First-principles data

[HSE06] orthorhombic Al₄VO₇ (space group Cmcm), neutral O self-interstitial (Oᵢ), supercell size: 24 atoms: largest displacement of a host atom = 1.970 Å
[r2SCAN] monoclinic VMg₅O₆ (space group C2/m), neutral F interstitial (Fᵢ), supercell size: 36 atoms: largest displacement of a host atom = 0.562 Å
[r2SCAN] Sr2Pd3AgBi4 (space group P-4m2), neutral Ag interstitial, 30-atom cell: largest displacement of a host atom = 0.545 Å
[r2SCAN] Sc3In2Al3N8 (space group P2/m), neutral N interstitial, 32-atom cell: largest displacement of a host atom = 0.400 Å
[r2SCAN] orthorhombic Al₄Ga₃As₆Sb (space group Imm2), neutral Al self-interstitial (Alᵢ), supercell size: 28 atoms: largest displacement of a host atom = 0.190 Å
[r2SCAN] tetragonal Mo₅TiGe₂ (space group P4̄m2), neutral antisite Ge on the Mo sublattice (Ge_Mo) (next to 2 Ti), supercell size: 32 atoms: largest displacement of a host atom = 0.071 Å
[r2SCAN] orthorhombic Zn₂SSe (space group Pmc2₁), neutral Cu interstitial (Cuᵢ), supercell size: 32 atoms: largest displacement of a host atom = 0.219 Å
[r²SCAN+D3(BJ)] monoclinic VZr₂S₄Te₂ (space group Cm), neutral H interstitial (Hᵢ), supercell size: 27 atoms: largest displacement of a host atom = 0.260 Å
[PBEsol] CuFeBr2I2 (space group C2), neutral He interstitial, 30-atom cell (remark: not the ground state): largest displacement of a host atom = 0.274 Å
[r2SCAN] monoclinic Zn₂CdRb₂O₄ (space group C2/m), neutral O self-interstitial (Oᵢ), supercell size: 36 atoms: largest displacement of a host atom = 0.563 Å
[r2SCAN] orthorhombic Tl₃Sr₅ (space group Fmmm), neutral H interstitial (Hᵢ), supercell size: 32 atoms: largest displacement of a host atom = 0.210 Å
[r2SCAN] Ti5AuIn4 (space group P4/mmm), neutral H interstitial, 40-atom cell: largest displacement of a host atom = 0.150 Å
[r2SCAN] tetragonal Pt₅ScP (space group P4/mmm), neutral antisite Sc on the Pt sublattice (Sc_Pt) (11-fold site), supercell size: 28 atoms: largest displacement of a host atom = 0.139 Å
[HSE06] KTaO3 (space group C2/m), neutral Li interstitial, 30-atom cell: largest displacement of a host atom = 0.298 Å
[r2SCAN] Ti3AlC (space group Cmcm), neutral Al interstitial, 30-atom cell: largest displacement of a host atom = 0.678 Å
[r2SCAN] Y2NiZn7 (space group P-4m2), neutral Zn interstitial, 30-atom cell: largest displacement of a host atom = 2.233 Å
[r2SCAN] Pt3Ni2CuAl6 (space group Cmmm), neutral Al-on-Ni antisite, 24-atom cell: largest displacement of a host atom = 0.137 Å
[r2SCAN] orthorhombic AlZr₃S (space group Cmcm), neutral Al self-interstitial (Alᵢ), supercell size: 30 atoms: largest displacement of a host atom = 1.312 Å
[HSE06] BaMnWO6 (space group P312), neutral He interstitial, 27-atom cell: largest displacement of a host atom = 0.057 Å
[HSE06] tetragonal InBa₃S₄Cl (space group I4/mcm), neutral O interstitial (Oᵢ), supercell size: 36 atoms: largest displacement of a host atom = 0.504 Å
[r2SCAN] orthorhombic AgKRbP (space group Amm2), neutral Ag vacancy defect (Vac_Ag), supercell size: 32 atoms: largest displacement of a host atom = 0.132 Å
[r2SCAN] tetragonal InNiSc₂ (space group P4/mmm), neutral C interstitial (Cᵢ), supercell size: 32 atoms: largest displacement of a host atom = 0.289 Å
[r2SCAN] Sc2PBi (space group R-3m), neutral H interstitial, 28-atom cell: largest displacement of a host atom = 0.154 Å
[r2SCAN] orthorhombic NbVO₄ (space group Pmma), neutral H interstitial (Hᵢ), supercell size: 24 atoms: largest displacement of a host atom = 0.332 Å